Formula; Symmetry; Method; Magnetization M [μ_B/atom]
SrSiN2; P21/c; r²SCAN+rVV10; 0.00
Sn2SiN4; Fd-3m; DFT-HSE06; 0.00
MgAuIn; P42/mmc; DFT-r2SCAN; 0.00
NaGa(SO4)2; C2/m; DFT-r2SCAN; 0.00
copper(I) sulfate; P-421c; r²SCAN+D4; 0.00
CsPd4P3; P4/mmm; DFT-r2SCAN; 0.00
NbPdAu; Imm2; DFT-PBEsol; 0.00
MgAl2Se4 spinel; -; DFT-HSE06; 0.00
Ra2TiO4; P21/c; DFT-r2SCAN; 0.00
lithium yttrium bromide; C2/m; r²SCAN+rVV10; 0.00
tungsten(VI) oxide; P6mm; DFT-r2SCAN; 0.00
BaCaPd4; F-43m; DFT-r2SCAN; 0.00